First-principles data

complex of added H and an O dangling bond (two Hf nearest neighbors) in the vicinity of the a-HfO2/single-layer WS2 interface, 1.5 Å into the a-HfO2 from interface 2 / HISS (remark: one site in one model; a lower structure may be missing; not checked against measurements) / passivation reaction energy (negative if exothermic) exchanging atoms with H2 molecules at a Fermi level at mid-gap of monolayer WS2: -1.97 eV
dissociation of adsorbed CHCCHCHCHCC into adsorbed CCCHCHCHCC and H on Rh(100) / rev-vdW-DF2 (remark: this method missed its lab check) / reaction barrier measured from the adsorbed reactant: 0.92 eV
bare Pnma-NiSi(010) (shortest cell edge along b), C atom (bonded to N and 3 C; C-N 1.49 Å, C-C 1.53 Å) of intact adsorbed SiH2(NHtBu)2, adsorbate coverage of 0.44 per nm² / r2SCAN ΔSCF on r2SCAN+rVV10 geometries (remark: its lab check passed, but had no case like this; the thin slab distorts; the surface is metastable, as it has a lower form) / C 1s binding energy (referenced to the Fermi level, calibrated to one measured line): 286.49 eV
SiH2N(CH3)2 on the Mo/Si-terminated (110) surface of tetragonal MoSi2 / rev-vdW-DF2 / net adsorbate charge (Bader partitioning of the electron density): -0.41 e / ΔΦ upon adsorption (1 adsorbate per 1.25 nm²): -0.41 eV / highest-frequency harmonic mode of the adsorbate: 3016 cm^-1
gaseous Mg(SiMe3)Cl, name: chloro(trimethylsilyl)magnesium / binary-encounter-Bethe (BEB) theory on Hartree-Fock orbitals with an ωB97M-V threshold (remark: this method missed its lab check) / peak electron-impact TICS: 18.2 Å²
the reaction Ir(MeCp)(chd)* → Ir(chd)* + (MeCp)* on Ir(211) precovered with 7.7 CO per nm², 1.82 nm² cell, chd: 1,3-cyclohexadiene / harmonic transition-state theory on rev-vdW-DF2 (remark: this method missed its lab check on clean surfaces' barriers; any barrier to entering the layer is left out; may be too fast, as any rise to the separated fragments isn't counted) / log10 of the reactive uptake coefficient at 300 °C, excluding site blocking by the layer: 0.0
hexagonal 4H-SiC(11-20), initially bare, with O adsorbed at 14.9 per nm², removal of one surface atom as CO2(g), 1.07 nm^2 surface supercell / r2SCAN+rVV10 (remark: not checked against measurements; a lower structure may exist; a rebuilt layer, which a real surface needn't reach; an upper bound) / removal energy at the easiest site found, with any ligands taken from the surface: 4.30 eV
α-quartz SiO2 in P3221, C on Si's site next to Mg on Si's site, in its lowest form at each charge / HSE06 hybrid DFT (remark: not checked against measurements) / (0/-1) defect level above the top of the valence band: 2.36 eV
scandium-doped Hf0.5Zr0.5O2 in the polar Pca2_1 phase, Sc on 12.5% of cation sites with compensating V_O on 3.12% of O sites, (111) layer under equibiaxial strain of +2%, one Hf14Zr14Sc4O62 special quasi-random cell, domain-wall-free switching through Pbcm with oxygen displaced across the cation layers / DFT-LDA (remark: the same calculation in r2SCAN+rVV10 missed its lab check; the polar phase is strongly distorted; real films switch at far lower fields) / forward-switching intrinsic E_c, from the steepest gradient of the energy–polarization path: 24.4 MV/cm / intrinsic switching field from the maximum slope of the energy path, backward: 15.6 MV/cm
wurtzite GaN in P63mc, no. 186, Fe_Ga–V_N pair, overall spin moment 5 μB when the defect charge is +3, 4 μB when it is +2, metastable arrangement when it is +2 / r2SCAN meta-GGA (remark: one charge would lose its carrier to a band) / total mass-weighted distortion ΔQ (+3/+2): 5.10 amu^½ Å / largest shift in atomic position between the relaxed +3 and +2 charge states: 0.58 Å
beta-Si3N4, point defect Se_N, charge -2, spin 1/2, on the N site with 3 Si at a mean 1.74 Å, about C1 symmetry, nucleus: Si with 4 N at 1.69 to 1.75 Å, 5.53 Å from the atom with the most spin / r2SCAN on HSE06 geometries (remark: this charge is never the stable one; the isotropic part lacks core polarization) / Si-29 contact hyperfine constant: -21.4 MHz / ²⁹Si anisotropic HFCC A_aniso (A∥ = A_iso + 2A_aniso): -1.10 MHz
SiH2Cl2 on the fluorinated anatase TiO2(001) surface (terminal F, 4.7 per nm²), molecular adsorption, coverage 0.78 nm⁻² / r2SCAN+rVV10 (remark: partly dissociated, with a bond stretched by over 18%; the real surface's reconstruction is left out; at best metastable, as a reacted form is lower in r2SCAN+rVV10) / surface deformation energy: 1.54 eV / E_def(adsorbate): 2.69 eV / adsorbate-surface interaction energy E_int at the adsorbed geometry: -5.11 eV / nonlocal correlation contribution to the adsorption energy (dispersion): -0.40 eV / ΔZPVE upon adsorption: 0.05 eV / largest harmonic wavenumber of the adsorbed species: 2300 cm^-1
polar orthorhombic (Pca21) HfO2 with C on 3.12% of the anion sites and compensating vacancies on 3.12% of the O sites, stress-free, Hf32C2O60 cell / DFT (PBEsol) (remark: not checked against measurements) / a: 5.221 Å / b-axis lattice parameter: 4.987 Å / lattice constant c: 5.072 Å
aminated monoclinic HfO2(001), with 3.8 bridging NH2 and 3.8 bridging OH per nm², then modified (NH2 replaced by Cl: 3.8 per nm²), recoil ejection of HfCl from the surface, Hf at z_top − 2.26 Å (z_top = highest atom), HfCl kicked as one unit along the outward normal with its shared ligands, bonded to the surface via 5 Hf-O and 1 Cl-Hf, A = 1.06 nm², T = 0 K, 14.53 eV recoil, single trajectory, fragment = kicked atoms + ligands that went with them − any that came off / r2SCAN molecular dynamics (remark: may be off, as the trajectory didn't conserve energy well) / inward force on the departing fragment at 173.23 fs: 0.73 eV/Å / inward force on the departing fragment at 228.42 fs: -0.89 eV/Å / inward force on the departing fragment at 277.06 fs: 0.06 eV/Å / inward force on the departing fragment at 323.53 fs: 0.01 eV/Å
capacitor at V = 0 (film: wurtzite Al0.67Sc0.33N (0001), both electrodes: TiN (111) with Ti termination), 8-cation-plane film with zigzag chains of the minority cation, rock-salt TiN strained to the film lattice, abrupt single-domain model, top interface with Mo substituted for the electrode's first-plane metal, P directed toward it / TASK on r2SCAN+rVV10 geometries (remark: not checked against measurements; the electrode is strained by up to 5.6%) / electric field in the film perpendicular to the interfaces (positive in the polarisation direction): 6.6 MV/cm
amorphous Si2N2O with 1.7 NH2, 3.4 OH and 3.4 NH per nm², after replacing 3.4 OH per nm² by Br, 1.18 nm² cell / rev-vdW-DF2//r2SCAN+rVV10 (remark: one patch of a glass that a learned potential made; the starting surface has a lower form) / vacuum-level shift ΔE_vac from the unmodified surface, with the slab-interior potential as reference: 0.22 eV
W in Im-3m, no. 229, randomly distributed substitutional Nb on W sites, defect-to-lattice-site ratio 25.0:100 / DFT (PBEsol) / D_calc: 16.7 g/cm3 / relative volume difference from the pristine crystal with the same number of sites (uncertain by 0.5 percentage points or more): 3.1 %
sapphire (Al2O3), point defect Tc_Al, net spin moment: 2 μB for charge 0, 1 μB for charge -1 / HISS (remark: such barriers missed their lab check, and real ones can be far lower) / classical electron trapping barrier from configuration-coordinate potential energy curves, defect charge 0 before capture: 1.14 eV / Marcus barrier for electron capture in charge state 0: 1.10 eV
wurtzite AlN in P63mc, no. 186, Ca_Al–V_N pair, most stable geometry for each charge state / HSE06 hybrid DFT (remark: not checked against measurements) / formation energy change ΔE_form of the defect in charge state 0 for a -1.5% hydrostatic change in cell volume: 170 meV / formation energy change ΔE_form of the defect in charge state 0 for a +1.5% hydrostatic change in cell volume: -176 meV / formation energy at -2% (001) biaxial strain relative to the unstrained crystal, q = 0: 409 meV / formation energy at +2% (001) biaxial strain relative to the unstrained crystal, q = 0: -477 meV / strain-induced shift in formation energy for the lowest-energy defect orientation, uniaxial stress along [100], -1% strain, q = 0: 42 meV / strain-induced shift in formation energy for the lowest-energy defect orientation, uniaxial stress along [100], +1% strain, q = 0: -98 meV
layered hexagonal (held flat) GaN with Zn on 4.17% of the cation sites and Ge on 4.17% of the cation sites, stress-free, one quasi-random Ga44Zn2Ge2N48 cell / DFT-LDA (remark: not checked against measurements) / energy referenced to the wurtzite polymorph: 475.3 meV per formula unit
bare GaAs(110), reaction H2O → OH* + H* (dissociative adsorption), 1.35 nm² cell / HSE06-D3(BJ)//r2SCAN+rVV10 (remark: not checked against measurements) / adsorption energy prior to reaction, negative for binding: -0.92 eV / ΔE_rxn from the separated reactants to the product: 0.06 eV / reaction energy relative to the separated reactants, product at the best site found: -0.45 eV
amorphous Ta3N5, reaction Ta-N + H2S → Ta-SH + H-N of one molecule with one Ta-N bond, at the bond with the lowest transition state found / PBE0-D3(BJ) on r2SCAN+rVV10 geometries (remark: barely checked against measurements; a learned potential made the glass; probably about 0.2 eV too low, to judge by coupled cluster on molecules; the search is unsure in glasses with a metal; the molecule may have easier ways to react; the attacked bond doesn't fully break) / energy barrier relative to the most stable pre-reaction complex at the bond: 0.35 eV
indium aluminum arsenide (In3AlAs4) in P-43m, no. 215, point defect K_In, atomically ordered alloy / HSE06 hybrid DFT (remark: a further charge may be stable) / highest thermodynamically stable charge state: 0.00 e
gaseous SiH(CF3), name: hydrido(trifluoromethyl)silicon / binary-encounter-Bethe (BEB) theory on G0W0 levels//ωB97X-D3(BJ) (remark: not checked against measurements) / total EI cross section (100 eV): 8.58 Å² / total EI cross section (200 eV): 7.38 Å² / total EI cross section (500 eV): 4.66 Å² / total EI cross section (1000 eV): 2.92 Å²
V_Ga near the interface of pseudomorphic Al0.5Ga0.5N on GaN(0001), 6.2 Å deep in GaN from interface 1, the Ga-polar (0001) face of GaN in contact with Al0.5Ga0.5N, 4-fold N coordinated / HSE06 hybrid DFT (remark: one site in one model; the defect moves or rebonds away from this site; this method missed its lab check) / Fermi-contact term A_iso for N-14, atom of highest spin density, q = +4: 62.3 MHz
amorphous SrTiO3, reaction Ti-O + H2 → Ti-H + H-O of one molecule with one Ti-O bond, at one 1.98 Å bond picked for a low transition state, with the attacked Ti bonded to 5 O, and the leaving O to 3 Ti and 1 Sr at angles of 96°, 107° and 156° to the bond, in the product / r2SCAN+rVV10 (remark: a learned potential made the glass; other bonds change too; reducing the cations instead may be far more favourable; the attacked bond doesn't fully break) / net Bader charge of the titanium atom under attack: 2.21 e / Bader effective charge of the departing O atom: -1.32 e / Bader charge of the molecule-derived attacking H: -0.67 e / QTAIM charge of the transferred H atom: 0.62 e
surface reaction Al(C2H5)3I_ads → Al(C2H5)2I_ads + C2H5_ads at the Al/Sc-terminated (111) surface of Al3Sc / harmonic transition-state theory on r2SCAN+rVV10//rev-vdW-DF2 (remark: the same calculation in rev-vdW-DF2 missed its lab check on barriers; an adsorbate has partly split; the barrier may be far too high, as the top wasn't joined to the reactant; no saddle, as the path falls straight to the products) / log10(k_rev/s⁻¹) at 300 °C, per site at unit coverages: 1.3
perovskite (BaZrO3)_8 cell with 1 H inserted interstitially and In occupying 1 of the Zr positions, most stable of the arrangements considered, mechanically free, symmetry Pm, pseudocubic a, b, c from shortest to longest / PBEsol on r2SCAN+rVV10 geometries (remark: not checked against measurements) / avg. Ba Born effective charge (BEC, aa component): 2.72 e / site-averaged b-axis Born effective charge of barium: 2.75 e / average c-axis Born charge of barium: 2.76 e / avg. Zr Born effective charge (BEC, aa component): 5.98 e / site-averaged b-axis Born effective charge of zirconium: 5.83 e / average c-axis Born charge of zirconium: 5.99 e
Mg/Ge co-doped rocksalt AlN with 4.17% Mg and 4.17% Ge on the cation sites, zero external stress, random alloy modelled by one Al44Mg2Ge2N48 SQS / r2SCAN+rVV10 (remark: this method missed its lab check) / energy referenced to the wurtzite polymorph: 322.1 meV per formula unit
protolytic elimination of CH4 from Ta(CH3)3Cl2 + HCl to form Ta(CH3)2Cl3 in the gas phase / r2SCAN-D4//ωB97X-D3(BJ) (remark: the same calculation in ωB97M-V missed its lab check on transition metals' reaction enthalpies) / Δ_rH(298 K): -161.0 kJ/mol
a-Co50Ta50, melt-quench amorphous model, starting magnetic order ferromagnetic / DFT (PBEsol) (remark: a learned potential made the glass) / mass density (ρ_m): 14.4 g/cm3
pristine (100) facet of MgO, one impact of a neutral 5 eV H atom, incident along the normal, aimed at a point 0.1 Å from the highest Mg atom, on a line that passes 0.10 Å from Mg at the top and 0.09 Å from O 2.1 Å below the top, slab at 0 K, depths below the host's highest atom, negative above it / r2SCAN molecular dynamics (remark: one trajectory, not a mean) / distance from the projectile to the nearest atom at 0.3 fs: 3.35 Å / distance from the projectile to the nearest atom at 2.3 fs: 2.72 Å / distance from the projectile to the nearest atom at 4.3 fs: 2.09 Å / distance from the projectile to the nearest atom at 6.4 fs: 1.47 Å / distance from the projectile to the nearest atom at 8.7 fs: 1.09 Å / distance from the projectile to the nearest atom at 10.3 fs: 1.34 Å